Within Stillinger-Weber (force field), Cd₄Se₂STe [#1] (ordered P1 structure with 80% unlike-atom pairs) is found to have a bulk modulus of 52 GPa. Within DFT-PBEsol, LaPt₃Ge [#99] is found to have a calculated bandgap of 0.00 eV. CoPtCu2Al4 [P4mm] was studied in SevenNet-0 (machine-learned potential) (remark: without LO-TO splitting), where its ω_max(Γ) equals 344 cm-1. MnVSe₃ [#11] was studied in DFT (r2SCAN), where its highest spin moment of any atom equals 3.800 Bohr magnetons. Within DFT-PBEsol, Zr2Ti2Si3GeTe4 [C2] is found to have a formation energy from the elements of -0.78 eV per atom. C₇H₃F₂N [#11] was studied in r2SCAN+D3(BJ), where its lowest q = 0 optical phonon frequency ν_opt (minus sign if imaginary) equals 44.37 cm-1. Within DFT (r2SCAN), Ca₄Mg₄Si₃Ge [#107] (under biaxial strain of +1% in the (001) plane) is found to have an average volume per atom of 23.7 Å^3/atom. Within WC, Ti₃Nb₃Pb₂ [#155] (constrained to the Ti₃Nb₃Pt₂ lattice) is found to have a N(E) within ~0.2 eV of E_F of 1.436 states/eV per atom. Mn3Bi [Cmcm] was studied in MS-PBEl, where its N(E) within ~0.2 eV of E_F equals 0.470 states/eV per atom, its spin polarization near the Fermi level equals -9.70 % and its highest spin moment of any atom equals 4.139 Bohr magnetons. Y₄Hf₃Si₃O₁₈ [#8] was studied in r2SCAN+rVV10 (remark: doubtful: it includes the strain energy of another functional's geometry), where its formation energy from the elements equals -3.55 eV per atom. CdAlAsTe [R3m] was studied in DFT (LDA), where its formation energy from the elements equals -0.31 eV per atom. Within LAK, Cd₄MgPbSe₄Te₂ [#25] (at p = 3 GPa) is found to have a calculated minimum direct band gap of 1.808 eV. LaYRh₂In₄ [#12] (at p = 4.5 GPa) was studied in DFT (r2SCAN), where its N(E) within ~0.4 eV of E_F equals 0.459 states/eV per atom. Within r2SCAN+D3(BJ), epsilon-InSe is found to have a shear modulus (VRH average) of 15.04 GPa, a Hill Young's modulus E_H of 37.96 GPa, a relative total energy (P63/mmc phase taken as zero) of -0.22 meV per atom and a Voigt-Reuss-Hill Poisson ratio ν_VRH of 0.262. Within PBEsol+SOC, MnRu₂PtNi₄ [#123] is found to have a magnetization M of 0.21 μ_B/atom. Within hybrid DFT (HSE06), InSb [#53] ([001] axis strained uniaxially by +3%) is found to have a N(E) within ~0.4 eV of E_F of 0.472 states/eV per atom and a σ_uniaxial (tensile > 0) of 2.262 GPa.